Simulation summary

Within GGA-PBEsol, Cd4 Se5 Zn1 (space group I-4, tetragonal) is found to have a harmonic average of the effective mass of holes over crystal directions of 0.148 mₑ.
Within r²SCAN, Al1 Cr1 Ga2 O6 (space group R3, rhombohedral) is found to have a harmonic average of the effective mass of holes over crystal directions of 3.939 mₑ, a modulus of rigidity (Hill average) of 121.7 GPa, a Young's modulus (Voigt–Reuss–Hill average) of 312.3 GPa, a stiffness matrix element C11 of 426.4 GPa, a stiffness matrix element C12 of 174.7 GPa and a stiffness matrix element C13 of 144.0 GPa.
Within GGA-PBEsol, Sr7CaNi2S12 (space group R32) is found to have a harmonic average of the effective mass of holes over crystal directions of 0.661 mₑ and a ΔE_mix vs. R-3c Ca4NiS6 and R-3c Sr4NiS6 of -9.285 meV atom⁻¹.
A 2D form of S4 Sc1 Tl5 (space group C2/m, monoclinic) (1-layer slab) was studied in DFT-LDA (remark: doubtful: the gap is so narrow that the bands may be inverted), where its harmonic average of the effective mass of holes over crystal directions equals 0.272 mₑ.
AsNbO4 (space group P-1) was studied in r2SCAN+D3(BJ)-ATM, where its harmonic average of the effective mass of holes over crystal directions equals 1.762 mₑ.
Al1 In3 Mg2 Te8 (space group C2, monoclinic) was studied in WC, where its harmonic average of the effective mass of holes over crystal directions equals 0.488 mₑ.
Within r2SCAN+D3(BJ), Al2 In2 Se3 Te1 (space group Pm, monoclinic) is found to have a harmonic average of the effective mass of holes over crystal directions of 0.376 mₑ, a modulus of rigidity (Hill average) of 15.43 GPa, a Young's modulus (Voigt–Reuss–Hill average) of 38.48 GPa and a VRH Poisson's ratio of 0.246.
Br1 Cs4 F2 H1 (space group Pmmm, orthorhombic) was studied in r²SCAN (remark: doubtful), where its harmonic average of the effective mass of holes over crystal directions equals 1.444 mₑ.
KAg3ZrSeS3 (space group R3m) was studied in GGA-PBEsol, where its harmonic average of the effective mass of holes over crystal directions equals 0.949 mₑ, its modulus of rigidity (Hill average) equals 12.16 GPa, its Young's modulus (Voigt–Reuss–Hill average) equals 32.25 GPa, its frequency of the highest optical mode at Γ in the computed cell equals 388.5 1/cm, its VRH Poisson's ratio equals 0.325 and its polycrystalline longitudinal elastic wave velocity vl equals 3.239 km s⁻¹.
Within GGA-PBEsol, brownmillerite-type C2A (remark: doubtful) is found to have a harmonic average of the effective mass of holes over crystal directions of 1.282 mₑ.
Cd1 K1 Rb1 S4 Si1 (space group I222, orthorhombic) was studied in r²SCAN (remark: doubtful), where its harmonic average of the effective mass of holes over crystal directions equals 1.918 mₑ.
CaMg3Ti4O12 (space group Pm) was studied in r²SCAN, where its harmonic average of the effective mass of holes over crystal directions equals 0.925 mₑ.
Within LDA+SOC, a 2D form of Si1 Te3 Y1 (space group P-31m, trigonal) (2-layer-thick film) is found to have a harmonic average of the effective mass of holes over crystal directions of 0.207 mₑ.
Within r²SCAN, Ag1 Ca2 In1 Se4 (space group I-42m, tetragonal) is found to have a harmonic average of the effective mass of holes over crystal directions of 3.645 mₑ, a modulus of rigidity (Hill average) of 6.21 GPa, a Young's modulus (Voigt–Reuss–Hill average) of 17.71 GPa, a stiffness matrix element C11 of 44.94 GPa, a stiffness matrix element C12 of 38.90 GPa and a stiffness matrix element C13 of 37.15 GPa.
Ti2Pd2InBi (space group I-42d) was studied in r²SCAN, where its harmonic average of the effective mass of holes over crystal directions equals 0.894 mₑ.
Within LDA+U, Br6 Cs1 Fr1 Mn2 (space group P-6m2, hexagonal) (remark: not the ground state; doubtful) is found to have a harmonic average of the effective mass of holes over crystal directions of 0.828 mₑ.
S1 Si1 Te1 (space group P21/c, monoclinic) was studied in TASK, where its harmonic average of the effective mass of holes over crystal directions equals 1.791 mₑ.
Within HSE, LuOF (space group R-3m) is found to have a harmonic average of the effective mass of holes over crystal directions of 3.181 mₑ.
Ag1 Ba1 Bi1 Te3 (space group P21/m, monoclinic) was studied in GGA-PBEsol, where its harmonic average of the effective mass of holes over crystal directions equals 0.884 mₑ, its modulus of rigidity (Hill average) equals 17.45 GPa, its Young's modulus (Voigt–Reuss–Hill average) equals 44.41 GPa, its VRH Poisson's ratio equals 0.272 and its polycrystalline longitudinal elastic wave velocity vl equals 2.830 km s⁻¹.
GaAlS3 (space group Pnma) was studied in r²SCAN, where its harmonic average of the effective mass of holes over crystal directions equals 2.665 mₑ.
Fe1 O6 Ru1 Sr1 (space group P312, trigonal) was studied in r²SCAN (remark: doubtful: the gap is so narrow that the bands may be inverted), where its harmonic average of the effective mass of holes over crystal directions equals 3.164 mₑ.
Within WC, Ga1 Se2 Y1 (space group R-3m, rhombohedral) is found to have a harmonic average of the effective mass of holes over crystal directions of 0.209 mₑ.
HgB2SnO6 (space group R-3) was studied in GGA-PBEsol, where its harmonic average of the effective mass of holes over crystal directions equals 1.657 mₑ, its modulus of rigidity (Hill average) equals 39.08 GPa, its Young's modulus (Voigt–Reuss–Hill average) equals 107.2 GPa, its stiffness matrix element C11 equals 267.8 GPa, its stiffness matrix element C12 equals 130.3 GPa and its stiffness matrix element C13 equals 101.1 GPa.
Within HSE, Br4 Cs2 I2 Sn1 (space group I4/mmm, tetragonal) (remark: doubtful) is found to have a harmonic average of the effective mass of holes over crystal directions of 1.128 mₑ.
As1 In1 K1 (space group P-1, triclinic) was studied in BEEF-vdW, where its harmonic average of the effective mass of holes over crystal directions equals 0.753 mₑ.
Within GGA-PBEsol, Al1 Pd2 Sb1 Zr2 (space group I-42d, tetragonal) is found to have a harmonic average of the effective mass of holes over crystal directions of 0.549 mₑ, a modulus of rigidity (Hill average) of 59.28 GPa, a Young's modulus (Voigt–Reuss–Hill average) of 154.6 GPa, a stiffness matrix element C11 of 198.8 GPa and a stiffness matrix element C12 of 99.06 GPa.
Within SCAN+rVV10, InGa4P4As (space group Cm) is found to have a harmonic average of the effective mass of holes over crystal directions of 0.194 mₑ.
CdHg2SeTe2 (space group Imm2) was studied in HISS+SOC (remark: doubtful: the gap is so narrow that the bands may be inverted), where its harmonic average of the effective mass of holes over crystal directions equals 0.063 mₑ.
Hg1 Se2 Te1 (space group C2/m, monoclinic) was studied in r2SCAN+D3(BJ), where its harmonic average of the effective mass of holes over crystal directions equals 0.539 mₑ.
Within WC, a 2D form of germanium monoselenide (space group R-3m, rhombohedral) (4-layer-thick film) is found to have a harmonic average of the effective mass of holes over crystal directions of 0.349 mₑ.
Al5 O36 Sc3 Y16 (space group P1, triclinic) was studied in r²SCAN (remark: doubtful), where its harmonic average of the effective mass of holes over crystal directions equals 4.746 mₑ.
Within r2SCAN+D3(BJ), S4 Se3 Te1 W4 (space group Cm, monoclinic) (remark: doubtful) is found to have a harmonic average of the effective mass of holes over crystal directions of 0.765 mₑ.